We ran HSE06 on Li_Ga in beta-Ga2O3 (charge 0, spin 1, on the Ga site with 4 O at a mean 1.84 Å, about C1 symmetry, nucleus: O with 1 Li at 1.97 Å and 2 Ga at 2.02 Å, with the most spin) and found that its oxygen-17 hyperfine interaction tensor eigenvalue closest to zero is 42.1 MHz, its principal component of A(¹⁷O) with the second-largest magnitude is 43.6 MHz, its ¹⁷O principal hyperfine coupling constant (largest in magnitude) is -158 MHz and its core-polarization contribution to the ¹⁷O isotropic hyperfine coupling constant is 57.6 MHz.
We ran HSE06 on the S_O–V_Si complex in α-quartz O2Si (charge +1, spin 1/2, about C1 symmetry, nucleus: O with 1 S at 1.57 Å and 1 Si at 1.66 Å, 1.57 Å from the atom with the most spin) (remark: this charge is never the stable one) and found that its oxygen-17 hyperfine interaction tensor eigenvalue closest to zero is 9.58 MHz, its principal component of A(¹⁷O) with the second-largest magnitude is 10.4 MHz, its ¹⁷O principal hyperfine coupling constant (largest in magnitude) is -22.9 MHz and its core-polarization contribution to the ¹⁷O isotropic hyperfine coupling constant is 7.76 MHz.
We ran HSE06 on Mo on Ti's site in rutile TiO2 (space group P42/mnm) (charge -1, spin 3/2, about D2h symmetry, nucleus: O with 3 Ti at 1.93 to 2.02 Å, 3.48 Å from the atom with the most spin, mean of 4 alike) and found that its oxygen-17 hyperfine interaction tensor eigenvalue closest to zero is -0.04 MHz, its principal component of A(¹⁷O) with the second-largest magnitude is -0.05 MHz, its ¹⁷O principal hyperfine coupling constant (largest in magnitude) is -0.79 MHz and its core-polarization contribution to the ¹⁷O isotropic hyperfine coupling constant is -0.10 MHz.
When Si_Y in cubic O3Y2 (space group Ia-3) (charge +2, spin 1/2, on the Y site with 6 O at a mean 2.28 Å, about C1 symmetry, nucleus: O with 1 Si at 1.68 Å and 3 Y at 2.53 to 2.79 Å, 2.92 Å from the atom with the most spin) is calculated with HSE06, the oxygen-17 hyperfine interaction tensor eigenvalue closest to zero is 2.23 MHz, the principal component of A(¹⁷O) with the second-largest magnitude is 2.34 MHz, the ¹⁷O principal hyperfine coupling constant (largest in magnitude) is -12.8 MHz and the core-polarization contribution to the ¹⁷O isotropic hyperfine coupling constant is 4.02 MHz.
When the Ge_Zr–Nb_Zr complex in monoclinic O2Zr (space group P21/c) (charge 0, spin 1/2, about C1 symmetry, nucleus: O with 3 Zr at 2.09 to 2.17 Å, 2.54 Å from the atom with the most spin) is calculated with HSE06 (remark: this charge is never the stable one), the oxygen-17 hyperfine interaction tensor eigenvalue closest to zero is -31.6 MHz, the principal component of A(¹⁷O) with the second-largest magnitude is -31.7 MHz, the ¹⁷O principal hyperfine coupling constant (largest in magnitude) is -48.0 MHz and the core-polarization contribution to the ¹⁷O isotropic hyperfine coupling constant is 3.83 MHz.
We ran HSE06 on Hf on Ge's site next to a vacancy of Ge in alpha-quartz GeO2 (space group P3121) (charge -1, spin 1/2, about C1 symmetry, nucleus: O with 1 O at 1.31 Å and 1 Ge at 1.85 Å, 1.31 Å from the atom with the most spin) and found that its oxygen-17 hyperfine interaction tensor eigenvalue closest to zero is 22.9 MHz, its principal component of A(¹⁷O) with the second-largest magnitude is 29.7 MHz, its ¹⁷O principal hyperfine coupling constant (largest in magnitude) is -144 MHz and its core-polarization contribution to the ¹⁷O isotropic hyperfine coupling constant is 45.8 MHz.
When the Ga_Al–V_O complex in α-Al2O3 (space group R-3c) (charge +1, spin 1/2, about C1 symmetry, nucleus: O with 3 Al at 1.84 to 1.97 Å and 1 Ga at 1.90 Å, 1.9 Å from the atom with the most spin) is calculated with HSE06 (remark: this charge is never the stable one), the oxygen-17 hyperfine interaction tensor eigenvalue closest to zero is -13.9 MHz, the principal component of A(¹⁷O) with the second-largest magnitude is -14.0 MHz, the ¹⁷O principal hyperfine coupling constant (largest in magnitude) is -30.1 MHz and the core-polarization contribution to the ¹⁷O isotropic hyperfine coupling constant is 4.04 MHz.
When Be_Hf in monoclinic HfO2 (space group P21/c) (charge -1, spin 1/2, about C1 symmetry, nucleus: O with 3 Hf at 2.05 to 2.10 Å, 2.83 Å from the atom with the most spin) is calculated with HSE06 (remark: this charge is never the stable one), the oxygen-17 hyperfine interaction tensor eigenvalue closest to zero is -1.51 MHz, the principal component of A(¹⁷O) with the second-largest magnitude is -1.69 MHz, the ¹⁷O principal hyperfine coupling constant (largest in magnitude) is -8.74 MHz and the core-polarization contribution to the ¹⁷O isotropic hyperfine coupling constant is 1.66 MHz.
We ran HSE06 on the Zr_In–V_In complex in bixbyite In2O3 (space group Ia-3) (charge -1, spin 1/2, on the In site with 6 O at a mean 2.18 Å and the In site with 6 O at a mean 2.19 Å, about C1 symmetry, nucleus: O with 4 In at 2.14 to 2.27 Å, 2.67 Å from the atom with the most spin) (remark: this charge is never the stable one) and found that its oxygen-17 hyperfine interaction tensor eigenvalue closest to zero is 3.44 MHz, its principal component of A(¹⁷O) with the second-largest magnitude is 3.81 MHz, its ¹⁷O principal hyperfine coupling constant (largest in magnitude) is -18.6 MHz and its core-polarization contribution to the ¹⁷O isotropic hyperfine coupling constant is 5.95 MHz.
When V_O in GaInO4Zn (space group P2/m) (Ga and Zn ordered in rows, charge +1, spin 1/2, on the O site with 3 In and 1 Zn at a mean 2.12 Å, about Cs symmetry, nucleus: O with 2 Ga at 1.90 Å and 1 Zn at 1.94 Å, 3.21 Å from the atom with the most spin) is calculated with HSE06 (remark: this charge is never the stable one), the oxygen-17 hyperfine interaction tensor eigenvalue closest to zero is -21.5 MHz, the principal component of A(¹⁷O) with the second-largest magnitude is -21.6 MHz, the ¹⁷O principal hyperfine coupling constant (largest in magnitude) is -31.0 MHz and the core-polarization contribution to the ¹⁷O isotropic hyperfine coupling constant is 2.08 MHz.
When the F_O–Ga_Hf complex in ordered Hf0.5Zr0.5O2 (space group Pc) (polar orthorhombic phase, Hf and Zr in alternate (001) planes, charge -1, spin 1/2, on the O site with 2 Hf and 1 Zr at a mean 2.11 Å, about C1 symmetry, nucleus: O with 1 Ga at 2.00 Å and 2 Zr at 2.01 to 2.12 Å, 2.0 Å from the atom with the most spin) is calculated with HSE06 (remark: this charge is never the stable one), the oxygen-17 hyperfine interaction tensor eigenvalue closest to zero is -47.2 MHz, the principal component of A(¹⁷O) with the second-largest magnitude is -47.5 MHz, the ¹⁷O principal hyperfine coupling constant (largest in magnitude) is -65.5 MHz and the core-polarization contribution to the ¹⁷O isotropic hyperfine coupling constant is 4.03 MHz.
We ran HSE06 on the N_O–Zr_La complex in hexagonal La2O3 (charge +1, spin 1/2, on the O site with 6 La at a mean 2.73 Å, about C1 symmetry, nucleus: O with 1 Zr at 2.13 Å and 3 La at 2.46 to 2.58 Å, 2.65 Å from the atom with the most spin) (remark: this charge is never the stable one) and found that its oxygen-17 hyperfine interaction tensor eigenvalue closest to zero is -8.38 MHz, its principal component of A(¹⁷O) with the second-largest magnitude is -8.51 MHz, its ¹⁷O principal hyperfine coupling constant (largest in magnitude) is -45.2 MHz and its core-polarization contribution to the ¹⁷O isotropic hyperfine coupling constant is 10.3 MHz.
We ran HSE06 on Co_Ti in tetragonal O3SrTi (space group I4/mcm) (charge -1, spin 2, about C1 symmetry, nucleus: O with 1 Ti at 1.87 Å, 1 Co at 2.01 Å and 4 Sr at 2.68 to 2.80 Å, 2.01 Å from the atom with the most spin, mean of 4 alike) (remark: the ground state is unsure; some of the distortion may be the host's own) and found that its oxygen-17 hyperfine interaction tensor eigenvalue closest to zero is -11.3 MHz, its principal component of A(¹⁷O) with the second-largest magnitude is -13.5 MHz, its ¹⁷O principal hyperfine coupling constant (largest in magnitude) is -22.0 MHz and its core-polarization contribution to the ¹⁷O isotropic hyperfine coupling constant is 2.78 MHz.
When the F_O–H_i complex in zircon-type HfO4Si (charge +1, spin 1/2, about C1 symmetry, nucleus: O with 1 Si at 1.64 Å, 1 H at 1.82 Å and 2 Hf at 2.14 to 2.29 Å, 1.82 Å from the atom with the most spin) is calculated with HSE06 (remark: this charge is never the stable one), the oxygen-17 hyperfine interaction tensor eigenvalue closest to zero is -37.0 MHz, the principal component of A(¹⁷O) with the second-largest magnitude is -37.7 MHz, the ¹⁷O principal hyperfine coupling constant (largest in magnitude) is -99.5 MHz and the core-polarization contribution to the ¹⁷O isotropic hyperfine coupling constant is 16.7 MHz.
We ran HSE06 on Pd_Mg in periclase (MgO) (charge +1, spin 1/2, about D4h symmetry, nucleus: O with 1 Pd at 2.05 Å and 5 Mg at 2.12 to 2.19 Å, 2.05 Å from the atom with the most spin, mean of 4 alike) and found that its oxygen-17 hyperfine interaction tensor eigenvalue closest to zero is -8.68 MHz, its principal component of A(¹⁷O) with the second-largest magnitude is -8.77 MHz, its ¹⁷O principal hyperfine coupling constant (largest in magnitude) is -20.5 MHz and its core-polarization contribution to the ¹⁷O isotropic hyperfine coupling constant is 2.35 MHz.
We ran HSE06 on Pd_Zn in wurtzite OZn (charge -1, spin 1/2, about Cs symmetry, nucleus: O with 3 Zn at 1.90 to 1.95 Å and 1 Pd at 2.11 Å, 2.11 Å from the atom with the most spin, mean of 2 alike) and found that its oxygen-17 hyperfine interaction tensor eigenvalue closest to zero is 0.50 MHz, its principal component of A(¹⁷O) with the second-largest magnitude is -0.96 MHz, its ¹⁷O principal hyperfine coupling constant (largest in magnitude) is -27.8 MHz and its core-polarization contribution to the ¹⁷O isotropic hyperfine coupling constant is 6.14 MHz.
When Al on Sn's site next to Ga on Sn's site in rutile SnO2 (space group P42/mnm) (charge -1, spin 1/2, about Cs symmetry, nucleus: O with 1 Al at 2.09 Å, 1 Sn at 2.19 Å and 1 Ga at 2.23 Å, with the most spin) is calculated with HSE06, the oxygen-17 hyperfine interaction tensor eigenvalue closest to zero is 79.3 MHz, the principal component of A(¹⁷O) with the second-largest magnitude is 81.7 MHz, the ¹⁷O principal hyperfine coupling constant (largest in magnitude) is -319 MHz and the core-polarization contribution to the ¹⁷O isotropic hyperfine coupling constant is 115 MHz.
When the F_O–H_i complex in zircon-type O4SiZr (charge +1, spin 1/2, about C1 symmetry, nucleus: O with 1 Si at 1.61 Å and 2 Zr at 2.12 to 2.20 Å, 2.12 Å from the atom with the most spin) is calculated with HSE06 (remark: this charge is never the stable one), the oxygen-17 hyperfine interaction tensor eigenvalue closest to zero is 0.38 MHz, the principal component of A(¹⁷O) with the second-largest magnitude is 9.36 MHz, the ¹⁷O principal hyperfine coupling constant (largest in magnitude) is 9.84 MHz and the core-polarization contribution to the ¹⁷O isotropic hyperfine coupling constant is 1.42 MHz.